Relaxed structures from a DFT study of the reaction O-ZnCl* + H2O → O-Zn(OH)* + HCl (co-reactant's ligand exchange; following O-H* + ZnCl2 → O-ZnCl* + HCl; the grafted Zn is bonded to one O and two OH of the surface) on hydroxylated β-Ga2O3(010), with 5.8 terminal OH and 5.8 bridging OH per nm²

They can include metastable forms and reference structures, such as a clean host or a free molecule. Learned potentials proposed many of the starting structures, and made any amorphous part.

A slab (Ga48H32O88), relaxed in r2SCAN+rVV10 with the first 64 atoms held:
168
Lattice="11.595 0 0 -2.9132 11.8541 0 0 0 25" pbc="T T F"
H 0.086 2.013 6
H 5.876 2.017 6.003
H 3.481 5.823 6.08
H 9.279 5.826 6.08
H 0.776 6.104 6.14
H 6.575 6.106 6.142
H 3.143 9.469 6.338
H 8.938 9.467 6.337
O 2.661 6.245 6.365
O 8.458 6.245 6.366
O -0.102 5.953 6.536
O 5.697 5.956 6.538
O 2.764 10.25 6.752
O 8.56 10.249 6.75
O -0.211 1.915 6.909
O 5.583 1.913 6.912
H -0.789 7.461 7.335
H 5.008 7.463 7.335
H 4.661 0.448 7.402
H 10.461 0.448 7.402
H -1.98 11.414 7.382
H 3.818 11.414 7.382
H 4.384 3.201 7.571
H 10.173 3.206 7.567
Ga 0.117 4.928 8.009
Ga 5.914 4.929 8.009
Ga 2.827 6.977 7.999
Ga 8.624 6.977 8
O 1.466 0.061 8.066
O 7.263 0.061 8.067
O -1.32 7.886 8.054
O 4.477 7.888 8.054
O 1.3 11.826 8.139
O 7.098 11.827 8.137
O 1.547 3.789 8.156
O 7.344 3.789 8.156
O 4.306 3.982 8.152
O 10.102 3.982 8.155
O 1.374 8.075 8.207
O 7.172 8.075 8.207
Ga 1.709 9.922 8.244
Ga 7.506 9.922 8.243
Ga 1.116 1.959 8.26
Ga 6.912 1.959 8.261
Ga 2.921 4.041 9.534
Ga 8.717 4.042 9.535
Ga 4.236 1.048 9.645
Ga 10.034 1.049 9.644
O 2.686 2.036 9.598
O 8.483 2.036 9.598
O 0.06 5.902 9.586
O 5.857 5.903 9.587
O 2.857 5.961 9.554
O 8.654 5.961 9.555
Ga -0.029 7.827 9.558
Ga 5.768 7.827 9.558
O 0.17 9.835 9.603
O 5.967 9.835 9.604
Ga -1.381 10.825 9.586
Ga 4.416 10.825 9.586
O 2.834 9.941 9.747
O 8.632 9.941 9.747
O 0.026 1.931 9.768
O 5.823 1.93 9.769
O 4.15 3.978 11.047
O 9.947 3.978 11.047
O -1.294 7.88 11.039
O 4.504 7.88 11.039
O 1.541 3.847 11.133
O 7.339 3.847 11.133
Ga -0.035 4.837 11.068
Ga 5.762 4.838 11.068
Ga 2.897 7.002 11.073
Ga 8.694 7.003 11.074
O 1.33 8.014 11.139
O 7.128 8.015 11.139
O 4.275 0.048 11.189
O 10.073 0.048 11.188
Ga 1.33 1.868 11.22
Ga 7.127 1.868 11.221
Ga 1.55 9.992 11.213
Ga 7.347 9.993 11.213
O -1.402 11.813 11.157
O 4.396 11.813 11.158
Ga 2.984 4.041 12.561
Ga 8.781 4.042 12.561
O 0.048 5.903 12.568
O 5.846 5.903 12.568
O 2.814 5.959 12.592
O 8.611 5.959 12.592
Ga -0.127 7.819 12.564
Ga 5.67 7.819 12.564
O 0.09 9.799 12.648
O 5.887 9.8 12.648
Ga 4.354 1.064 12.733
Ga 10.151 1.064 12.732
O 0.173 1.923 12.743
O 5.97 1.922 12.743
O 2.776 2.06 12.659
O 8.574 2.06 12.659
O 2.707 9.941 12.747
O 8.504 9.941 12.747
Ga -1.478 10.813 12.714
Ga 4.319 10.813 12.715
O 4.293 4.008 14
O 10.09 4.008 14
O -1.416 7.843 14.019
O 4.382 7.843 14.019
Ga 0.083 4.893 14.086
Ga 5.88 4.893 14.086
Ga 2.798 6.956 14.137
Ga 8.596 6.955 14.138
O 1.638 3.91 14.17
O 7.436 3.91 14.169
O 1.244 7.944 14.162
O 7.042 7.944 14.162
Ga 1.442 9.958 14.233
Ga 7.24 9.958 14.232
O 4.263 0.032 14.253
O 10.06 0.032 14.253
Ga 1.41 1.896 14.259
Ga 7.207 1.896 14.26
O -1.437 11.827 14.265
O 4.36 11.828 14.266
Ga 3.212 3.994 15.515
Ga 9.009 3.994 15.515
Ga -0.3 7.848 15.529
Ga 5.498 7.848 15.529
O 0.019 1.967 15.642
O 5.817 1.967 15.643
O 2.781 2.166 15.635
O 8.579 2.166 15.635
O 0.108 5.951 15.609
O 5.905 5.951 15.61
O 0.038 9.694 15.583
O 5.836 9.694 15.583
O 2.858 5.887 15.677
O 8.656 5.887 15.677
O 2.736 9.89 15.743
O 8.534 9.891 15.742
Ga 4.208 1.023 15.819
Ga 10.005 1.023 15.819
Ga -1.409 10.798 15.809
Ga 4.389 10.798 15.81
H -0.041 2.747 16.224
H 5.756 2.747 16.226
H -0.347 5.464 16.336
H 5.449 5.464 16.337
H 3.391 6.397 16.358
H 9.189 6.397 16.359
H 2.203 10.31 16.461
H 8 10.31 16.46
O 4.535 4.043 16.868
O 10.334 4.043 16.867
O -1.357 7.515 17.02
O 4.441 7.516 17.02
O 1.519 11.845 17.283
O 7.316 11.845 17.283
H -1.747 8.295 17.424
H 4.05 8.296 17.425
O -1.243 11.531 17.442
O 4.555 11.531 17.442
H 0.845 0.089 17.73
H 6.644 0.089 17.731
H 0.644 11.689 17.683
H 6.442 11.689 17.682
H 4.233 4.023 17.78
H 10.033 4.02 17.779

A slab (ClGa48H31O88Zn), relaxed in r2SCAN+rVV10 with the first 64 atoms held:
169
Lattice="11.595 0 0 -2.9132 11.8541 0 0 0 25" pbc="T T F"
H 0.086 2.013 6
H 5.876 2.017 6.003
H 3.481 5.823 6.08
H 9.279 5.826 6.08
H 0.776 6.104 6.14
H 6.575 6.106 6.142
H 3.143 9.469 6.338
H 8.938 9.467 6.337
O 2.661 6.245 6.365
O 8.458 6.245 6.366
O -0.102 5.953 6.536
O 5.697 5.956 6.538
O 2.764 10.25 6.752
O 8.56 10.249 6.75
O -0.211 1.915 6.909
O 5.583 1.913 6.912
H -0.789 7.461 7.335
H 5.008 7.463 7.335
H 4.661 0.448 7.402
H 10.461 0.448 7.402
H -1.98 11.414 7.382
H 3.818 11.414 7.382
H 4.384 3.201 7.571
H 10.173 3.206 7.567
Ga 0.117 4.928 8.009
Ga 5.914 4.929 8.009
Ga 2.827 6.977 7.999
Ga 8.624 6.977 8
O 1.466 0.061 8.066
O 7.263 0.061 8.067
O -1.32 7.886 8.054
O 4.477 7.888 8.054
O 1.3 11.826 8.139
O 7.098 11.827 8.137
O 1.547 3.789 8.156
O 7.344 3.789 8.156
O 4.306 3.982 8.152
O 10.102 3.982 8.155
O 1.374 8.075 8.207
O 7.172 8.075 8.207
Ga 1.709 9.922 8.244
Ga 7.506 9.922 8.243
Ga 1.116 1.959 8.26
Ga 6.912 1.959 8.261
Ga 2.921 4.041 9.534
Ga 8.717 4.042 9.535
Ga 4.236 1.048 9.645
Ga 10.034 1.049 9.644
O 2.686 2.036 9.598
O 8.483 2.036 9.598
O 0.06 5.902 9.586
O 5.857 5.903 9.587
O 2.857 5.961 9.554
O 8.654 5.961 9.555
Ga -0.029 7.827 9.558
Ga 5.768 7.827 9.558
O 0.17 9.835 9.603
O 5.967 9.835 9.604
Ga -1.381 10.825 9.586
Ga 4.416 10.825 9.586
O 2.834 9.941 9.747
O 8.632 9.941 9.747
O 0.026 1.931 9.768
O 5.823 1.93 9.769
O 4.146 3.974 11.048
O -1.293 7.882 11.049
O 4.506 7.875 11.039
O 1.537 3.845 11.135
O 7.34 3.85 11.134
O 9.947 3.984 11.05
Ga -0.035 4.843 11.072
Ga 5.758 4.833 11.064
Ga 2.897 7.001 11.077
Ga 8.695 7 11.079
O 1.327 8.011 11.142
O 7.129 8.012 11.135
O 4.398 11.823 11.148
O 4.275 0.045 11.185
O 10.071 0.048 11.187
Ga 1.329 1.864 11.22
Ga 7.129 1.873 11.222
Ga 1.545 9.988 11.205
Ga 7.351 9.991 11.21
O -1.396 11.808 11.161
Ga 2.979 4.039 12.563
Ga 8.781 4.048 12.565
O 0.042 5.906 12.576
O 5.849 5.892 12.562
O 2.808 5.958 12.597
O 8.62 5.968 12.608
Ga -0.13 7.824 12.58
Ga 5.675 7.808 12.564
O 5.887 9.799 12.641
Ga 4.353 1.066 12.722
Ga 10.145 1.061 12.734
O 0.173 1.906 12.743
O 5.966 1.93 12.748
O 2.773 2.052 12.659
O 8.573 2.064 12.658
O 0.102 9.799 12.671
O 2.724 9.932 12.708
O 8.506 9.94 12.741
Ga -1.474 10.808 12.72
Ga 4.326 10.819 12.698
O 4.298 3.99 14.001
O 10.084 3.999 14.003
O 4.384 7.826 14.009
Ga 0.078 4.882 14.086
Ga 5.877 4.896 14.087
Ga 2.796 6.953 14.149
O -1.401 7.863 14.057
O 7.031 7.941 14.143
O 4.266 0.029 14.245
O 1.635 3.902 14.156
O 7.425 3.898 14.182
Ga 8.599 6.979 14.153
O 1.238 7.944 14.184
Ga 1.525 9.949 14.221
Ga 7.211 9.953 14.214
O 4.366 11.835 14.239
O 10.054 0.026 14.252
Ga 1.398 1.883 14.26
Ga 7.209 1.892 14.26
O -1.431 11.803 14.287
Ga 3.203 4.002 15.509
Ga 9.003 3.989 15.518
Ga 5.471 7.853 15.537
O 0.003 1.97 15.624
O 2.769 2.172 15.63
O 8.572 2.156 15.645
O 0.116 5.922 15.62
O 5.919 5.96 15.601
Ga -0.277 7.821 15.564
O 5.831 9.686 15.598
O 5.835 1.912 15.725
O 2.861 5.876 15.678
O 8.663 5.885 15.674
O 0.074 9.712 15.669
O 8.514 9.837 15.68
O 2.759 9.877 15.677
Ga 4.193 1.034 15.781
Ga 10.001 1.004 15.826
Ga -1.464 10.75 15.819
Ga 4.349 10.774 15.776
H -0.053 2.745 16.214
H 5.695 2.741 16.234
H -0.351 5.442 16.345
H 5.47 5.474 16.33
H 3.405 6.395 16.364
H 9.169 6.386 16.379
H 7.991 10.114 16.459
O 4.559 4.007 16.839
O 10.317 4.04 16.879
O 4.419 7.445 17.01
O -1.474 7.631 16.963
Zn 1.531 10.024 17.176
O 10.252 0.026 17.317
O 4.071 0.084 17.356
H 7.022 0.63 17.351
H 3.92 8.143 17.448
O -1.384 11.541 17.437
O 4.546 11.626 17.361
H 3.115 0.123 17.633
H 6.454 11.684 17.677
H -2.258 11.843 17.727
H 10.021 3.926 17.786
H 4.277 4.034 17.758
H -1.047 7.727 17.822
Cl 1.419 8.281 18.453

A slab (ClGa48H31O88Zn), relaxed in r2SCAN+rVV10 with the first 64 atoms held:
169
Lattice="11.595 0 0 -2.9132 11.8541 0 0 0 25" pbc="T T F"
H 0.086 2.013 6
H 5.876 2.017 6.003
H 3.481 5.823 6.08
H 9.279 5.826 6.08
H 0.776 6.104 6.14
H 6.575 6.106 6.142
H 3.143 9.469 6.338
H 8.938 9.467 6.337
O 2.661 6.245 6.365
O 8.458 6.245 6.366
O -0.102 5.953 6.536
O 5.697 5.956 6.538
O 2.764 10.25 6.752
O 8.56 10.249 6.75
O -0.211 1.915 6.909
O 5.583 1.913 6.912
H -0.789 7.461 7.335
H 5.008 7.463 7.335
H 4.661 0.448 7.402
H 10.461 0.448 7.402
H -1.98 11.414 7.382
H 3.818 11.414 7.382
H 4.384 3.201 7.571
H 10.173 3.206 7.567
Ga 0.117 4.928 8.009
Ga 5.914 4.929 8.009
Ga 2.827 6.977 7.999
Ga 8.624 6.977 8
O 1.466 0.061 8.066
O 7.263 0.061 8.067
O -1.32 7.886 8.054
O 4.477 7.888 8.054
O 1.3 11.826 8.139
O 7.098 11.827 8.137
O 1.547 3.789 8.156
O 7.344 3.789 8.156
O 4.306 3.982 8.152
O 10.102 3.982 8.155
O 1.374 8.075 8.207
O 7.172 8.075 8.207
Ga 1.709 9.922 8.244
Ga 7.506 9.922 8.243
Ga 1.116 1.959 8.26
Ga 6.912 1.959 8.261
Ga 2.921 4.041 9.534
Ga 8.717 4.042 9.535
Ga 4.236 1.048 9.645
Ga 10.034 1.049 9.644
O 2.686 2.036 9.598
O 8.483 2.036 9.598
O 0.06 5.902 9.586
O 5.857 5.903 9.587
O 2.857 5.961 9.554
O 8.654 5.961 9.555
Ga -0.029 7.827 9.558
Ga 5.768 7.827 9.558
O 0.17 9.835 9.603
O 5.967 9.835 9.604
Ga -1.381 10.825 9.586
Ga 4.416 10.825 9.586
O 2.834 9.941 9.747
O 8.632 9.941 9.747
O 0.026 1.931 9.768
O 5.823 1.93 9.769
O 4.149 3.982 11.049
O -1.29 7.882 11.042
O 4.507 7.883 11.046
O 7.339 3.844 11.131
O 1.54 3.853 11.132
O 9.951 3.971 11.05
Ga -0.039 4.845 11.076
Ga 5.765 4.839 11.07
Ga 2.902 7.004 11.074
Ga 8.693 7.008 11.064
O 1.33 8.011 11.146
O 7.126 8.017 11.136
O 4.269 0.045 11.186
O 10.078 0.048 11.187
Ga 1.328 1.873 11.214
Ga 7.127 1.865 11.222
Ga 1.553 9.991 11.215
Ga 7.341 9.992 11.208
O -1.403 11.817 11.154
O 4.394 11.811 11.158
Ga 8.782 4.036 12.563
Ga 2.98 4.055 12.561
O 0.039 5.892 12.594
O 5.846 5.904 12.569
O 2.814 5.973 12.599
O 8.628 5.956 12.567
Ga -0.126 7.813 12.567
Ga 5.671 7.823 12.578
O 5.884 9.814 12.646
Ga 4.35 1.066 12.727
Ga 10.15 1.062 12.731
O 0.167 1.935 12.743
O 5.973 1.899 12.745
O 8.573 2.049 12.655
O 2.773 2.063 12.652
O 0.095 9.797 12.653
O 8.501 9.944 12.74
Ga -1.477 10.805 12.7
Ga 4.315 10.825 12.725
O 2.704 9.945 12.752
O 4.285 4.009 14.003
O 10.081 3.954 14.032
O 4.389 7.849 14.046
O -1.401 7.866 14.032
O 7.402 3.869 14.135
Ga 0.057 4.854 14.104
Ga 5.876 4.893 14.086
Ga 8.594 6.977 14.103
O 7.029 7.957 14.13
Ga 1.418 1.901 14.227
O 1.64 3.917 14.156
Ga 2.808 6.962 14.15
O 1.245 7.943 14.187
Ga 1.44 9.977 14.236
Ga 7.228 9.965 14.219
O -1.434 11.825 14.244
O 4.253 0.044 14.253
O 10.087 0.048 14.267
Ga 7.216 1.876 14.268
O 4.378 11.815 14.29
Ga 3.198 4 15.514
Ga 8.909 4.058 15.497
O 8.638 5.907 15.544
Ga -0.264 7.847 15.514
O 2.769 2.164 15.631
O 8.614 2.201 15.644
O 0.067 5.923 15.63
O 5.906 5.938 15.614
Ga 5.52 7.848 15.554
O 0.034 9.708 15.607
O 5.87 9.699 15.596
O 0.078 2.031 15.711
O 5.827 1.959 15.655
O 2.843 5.892 15.69
O 8.561 9.816 15.704
O 2.734 9.913 15.715
Ga 4.21 1.03 15.82
Ga 10.041 1.065 15.821
Ga -1.429 10.799 15.785
Ga 4.402 10.768 15.846
H 5.755 2.75 16.222
H 5.444 5.464 16.342
H -0.365 5.489 16.387
H 3.38 6.4 16.373
H 0.632 1.764 16.465
H 8.013 10.097 16.463
H 2.211 10.215 16.485
O 4.516 4.036 16.87
O 4.332 7.638 16.968
O 9.701 4.471 17.225
O -1.085 7.62 17.208
O 4.367 0.033 17.312
O 10.262 0.087 17.323
O -1.425 11.727 17.337
Zn 8.936 6.397 17.373
O 4.591 11.593 17.428
H 6.684 0.148 17.726
H -1.159 8.423 17.732
H -2.322 11.742 17.709
H 0.582 11.774 17.72
H 6.469 11.766 17.705
H 4.227 3.94 17.781
H 4.796 7.565 17.809
H 9.742 3.792 17.905
Cl 7.351 7.213 18.593

A slab (ClGa48H31O88Zn), relaxed in r2SCAN+rVV10 with the first 64 atoms held:
169
Lattice="11.595 0 0 -2.9132 11.8541 0 0 0 25" pbc="T T F"
H 0.086 2.013 6
H 5.876 2.017 6.003
H 3.481 5.823 6.08
H 9.279 5.826 6.08
H 0.776 6.104 6.14
H 6.575 6.106 6.142
H 3.143 9.469 6.338
H 8.938 9.467 6.337
O 2.661 6.245 6.366
O 8.458 6.245 6.366
O -0.102 5.953 6.536
O 5.697 5.956 6.538
O 2.764 10.25 6.752
O 8.56 10.249 6.75
O -0.211 1.915 6.909
O 5.583 1.913 6.912
H -0.789 7.461 7.334
H 5.008 7.463 7.335
H 4.661 0.448 7.402
H 10.461 0.448 7.402
H -1.98 11.414 7.382
H 3.818 11.414 7.382
H 4.384 3.201 7.571
H 10.173 3.206 7.567
Ga 0.117 4.928 8.009
Ga 5.914 4.929 8.009
Ga 2.827 6.977 7.999
Ga 8.624 6.977 8
O 1.466 0.061 8.066
O 7.262 0.062 8.067
O -1.32 7.886 8.054
O 4.476 7.888 8.054
O 1.3 11.826 8.138
O 7.098 11.827 8.137
O 1.547 3.789 8.156
O 7.344 3.789 8.156
O 4.306 3.982 8.152
O 10.102 3.982 8.155
O 1.374 8.075 8.206
O 7.172 8.075 8.206
Ga 1.709 9.922 8.244
Ga 7.506 9.922 8.244
Ga 1.116 1.959 8.26
Ga 6.912 1.959 8.261
Ga 2.921 4.041 9.534
Ga 8.717 4.042 9.535
Ga 4.236 1.048 9.644
Ga 10.034 1.049 9.644
O 2.686 2.036 9.598
O 8.483 2.036 9.598
O 0.06 5.902 9.586
O 5.857 5.903 9.587
O 2.857 5.961 9.554
O 8.654 5.961 9.554
Ga -0.03 7.827 9.558
Ga 5.768 7.827 9.558
O 0.17 9.834 9.603
O 5.967 9.835 9.604
Ga -1.381 10.825 9.586
Ga 4.416 10.825 9.586
O 2.834 9.941 9.747
O 8.632 9.941 9.747
O 0.026 1.931 9.768
O 5.823 1.93 9.769
O 4.148 3.974 11.049
O -1.291 7.878 11.042
O 4.503 7.889 11.042
O 7.339 3.842 11.133
O 1.54 3.851 11.141
O 9.943 3.977 11.059
Ga -0.041 4.84 11.075
Ga 5.764 4.834 11.064
Ga 2.9 7.005 11.067
Ga 8.696 7.001 11.073
O 1.33 8.012 11.138
O 7.13 8.014 11.133
O 4.274 0.049 11.189
O 10.075 0.049 11.186
Ga 1.325 1.873 11.224
Ga 7.128 1.869 11.219
Ga 1.549 9.992 11.209
Ga 7.349 9.994 11.213
O -1.398 11.82 11.154
O 4.392 11.813 11.157
Ga 2.982 4.045 12.563
Ga 8.781 4.039 12.587
O 0.045 5.894 12.582
O 5.826 5.897 12.557
O 2.822 5.968 12.592
O 8.612 5.958 12.588
Ga -0.125 7.816 12.567
Ga 5.683 7.815 12.559
O 0.094 9.809 12.646
O 5.896 9.803 12.644
Ga 4.347 1.067 12.729
Ga 10.154 1.056 12.734
O 5.967 1.919 12.75
O 8.574 2.044 12.655
O 2.769 2.061 12.664
O 2.707 9.935 12.74
O 8.512 9.958 12.741
Ga -1.473 10.822 12.71
Ga 4.323 10.803 12.709
O 0.171 1.923 12.752
O 4.259 3.993 14.022
O -1.409 7.855 14.019
O 4.4 7.899 14.041
O 7.439 3.895 14.148
O 10.052 4.013 14.052
Ga 0.044 4.891 14.111
Ga 5.869 4.861 14.076
Ga 8.61 6.948 14.131
Ga 2.817 7.015 14.1
O 1.239 7.954 14.145
O 7.084 7.977 14.121
Ga 7.229 1.881 14.236
O 1.611 3.908 14.199
Ga 1.439 9.961 14.221
Ga 7.258 9.964 14.234
O 4.292 0.04 14.259
O 10.065 0.028 14.258
Ga 1.408 1.892 14.272
O -1.42 11.83 14.266
O 4.368 11.8 14.269
Ga 3.14 4.011 15.511
O 5.878 5.944 15.503
Ga 5.606 7.79 15.488
Ga -0.302 7.856 15.534
O 8.568 2.143 15.632
O 2.816 2.158 15.634
Ga 8.935 4.003 15.591
O 2.845 5.937 15.624
O 0.107 5.964 15.624
O 5.855 9.649 15.617
O 0.059 9.703 15.592
O 0.034 1.953 15.672
O 5.846 2.058 15.661
O 8.652 5.92 15.682
O 2.756 9.82 15.719
Ga 4.263 1.043 15.812
Ga 10.007 1.027 15.824
O 8.549 9.913 15.752
Ga 4.4 10.749 15.803
Ga -1.39 10.809 15.815
H -0.076 2.762 16.214
H -0.364 5.47 16.341
H 3.259 6.36 16.393
H 9.175 6.42 16.373
H 6.345 2.14 16.489
H 2.226 10.176 16.461
H 8.01 10.334 16.467
O 10.352 4.036 16.851
O -1.347 7.546 17.033
O 3.963 4.242 17.213
O 4.492 0.074 17.318
Zn 5.593 5.396 17.305
O 4.926 7.338 17.265
O 7.29 11.828 17.278
H -1.723 8.329 17.443
O -1.186 11.549 17.442
O 4.491 11.558 17.409
H 0.936 0.168 17.724
H 4.02 3.438 17.738
H 6.42 11.697 17.691
H 0.696 11.753 17.695
H 3.609 11.775 17.743
H 10.043 4.053 17.762
H 4.884 8.011 17.951
Cl 7.228 4.144 18.073

A slab (ClGa48H33O89Zn), relaxed in r2SCAN+rVV10 with the first 64 atoms held:
172
Lattice="11.595 0 0 -2.9132 11.8541 0 0 0 27.5" pbc="T T F"
H 0.086 2.013 6
H 5.876 2.017 6.003
H 3.481 5.823 6.08
H 9.279 5.826 6.08
H 0.776 6.104 6.14
H 6.575 6.106 6.142
H 3.143 9.469 6.338
H 8.938 9.467 6.337
O 2.661 6.245 6.365
O 8.458 6.245 6.366
O -0.102 5.953 6.536
O 5.697 5.956 6.537
O 2.764 10.25 6.752
O 8.56 10.249 6.751
O -0.211 1.915 6.909
O 5.583 1.913 6.912
H -0.789 7.461 7.334
H 5.008 7.463 7.335
H 4.661 0.448 7.402
H 10.461 0.448 7.402
H -1.98 11.414 7.382
H 3.818 11.414 7.382
H 4.384 3.201 7.571
H 10.173 3.206 7.567
Ga 0.117 4.928 8.009
Ga 5.914 4.929 8.009
Ga 2.827 6.977 7.999
Ga 8.624 6.977 8
O 1.466 0.061 8.066
O 7.263 0.061 8.067
O -1.32 7.886 8.054
O 4.477 7.888 8.054
O 1.3 11.826 8.139
O 7.098 11.827 8.137
O 1.547 3.789 8.156
O 7.344 3.789 8.156
O 4.306 3.982 8.152
O 10.102 3.982 8.155
O 1.374 8.075 8.207
O 7.172 8.075 8.207
Ga 1.709 9.922 8.244
Ga 7.506 9.922 8.243
Ga 1.116 1.959 8.26
Ga 6.912 1.959 8.261
Ga 2.921 4.041 9.534
Ga 8.717 4.042 9.535
Ga 4.236 1.048 9.645
Ga 10.034 1.049 9.644
O 2.686 2.036 9.598
O 8.483 2.036 9.598
O 0.06 5.902 9.586
O 5.857 5.903 9.587
O 2.857 5.961 9.554
O 8.654 5.961 9.555
Ga -0.029 7.827 9.558
Ga 5.768 7.827 9.558
O 0.17 9.835 9.603
O 5.967 9.835 9.604
Ga -1.381 10.825 9.586
Ga 4.416 10.825 9.586
O 2.834 9.941 9.747
O 8.632 9.941 9.747
O 0.026 1.931 9.768
O 5.823 1.93 9.769
O -1.292 7.881 11.04
O 4.503 7.881 11.036
O 1.542 3.849 11.137
O 7.339 3.853 11.137
O 4.155 3.979 11.051
O 9.942 3.984 11.062
Ga -0.038 4.839 11.075
Ga 5.766 4.848 11.087
Ga 2.897 7.004 11.065
Ga 8.697 7.003 11.072
O 1.329 8.012 11.139
O 7.127 8.01 11.13
O 4.273 0.046 11.186
O 10.072 0.049 11.186
Ga 1.326 1.875 11.22
Ga 7.127 1.878 11.215
Ga 1.547 9.99 11.209
Ga 7.345 9.992 11.209
O -1.401 11.819 11.154
O 4.393 11.819 11.153
O 8.569 2.064 12.649
Ga 2.997 4.04 12.566
Ga 8.775 4.056 12.592
O 0.043 5.899 12.581
O 5.829 5.899 12.598
O 2.808 5.953 12.577
O 8.61 5.971 12.593
Ga -0.131 7.818 12.567
Ga 5.679 7.813 12.552
O 0.092 9.805 12.645
O 5.893 9.796 12.634
Ga 4.351 1.064 12.722
Ga 10.147 1.066 12.728
O 0.168 1.927 12.744
O 5.962 1.931 12.742
O 2.776 2.065 12.663
O 2.706 9.941 12.741
O 8.512 9.931 12.734
Ga -1.479 10.811 12.704
Ga 4.324 10.803 12.698
O 4.276 4.019 14.044
O -1.416 7.86 14.023
O 4.367 7.875 13.994
O 10.041 4.024 14.054
Ga 0.038 4.889 14.106
Ga 2.792 6.972 14.098
Ga 8.6 6.955 14.142
O 7.05 7.954 14.139
O 10.077 0.013 14.234
Ga 7.228 1.904 14.219
O 1.605 3.903 14.19
O 7.418 3.928 14.188
Ga 5.864 4.933 14.168
O 1.244 7.96 14.152
Ga 7.253 9.947 14.223
Ga 1.445 9.959 14.223
O 4.374 11.821 14.24
O 4.288 0.036 14.25
Ga 1.405 1.888 14.26
O -1.423 11.824 14.255
Ga 3.127 4.006 15.508
Ga 5.492 7.828 15.487
Ga -0.301 7.858 15.534
O 2.812 2.149 15.618
O 8.603 2.123 15.574
Ga 8.938 3.991 15.617
O 2.829 5.908 15.628
O 0.107 5.975 15.609
O 0.06 9.705 15.589
O 5.844 9.678 15.581
O 0.05 1.938 15.668
O 5.865 2.031 15.666
O 8.65 5.921 15.695
O 5.819 5.981 15.677
O 8.548 9.902 15.742
Ga 4.264 1.049 15.795
Ga 10.029 1.007 15.797
O 2.752 9.897 15.764
Ga -1.393 10.805 15.802
Ga 4.417 10.811 15.787
H -0.095 2.766 16.181
H -0.34 5.465 16.331
H 3.322 6.398 16.328
H 9.177 6.428 16.377
H 6.388 2.028 16.485
H 8.009 10.33 16.454
H 2.212 10.354 16.453
O 10.43 4.024 16.809
O -1.343 7.558 17.041
O 4.303 7.723 16.993
H 3.711 8.484 17.042
O 4 4.117 17.2
O 4.475 0.058 17.297
O 7.3 11.82 17.264
Zn 5.732 5.043 17.35
H -1.712 8.352 17.436
O -1.191 11.537 17.435
O 4.503 11.651 17.38
H 0.936 0.17 17.708
H 3.884 3.329 17.74
H 10.165 3.99 17.733
H 0.673 11.735 17.661
H 6.43 11.705 17.681
H 3.621 11.799 17.748
Cl 7.477 3.816 17.907
H 4.919 7.108 18.246
O 5.382 6.387 18.8
H 6.148 6.768 19.237
